r2SCAN, harmonic gives Th2SnH4 (I4/mcm) a Sn-sublattice mean force constant at the r2SCAN level of 103 N/m.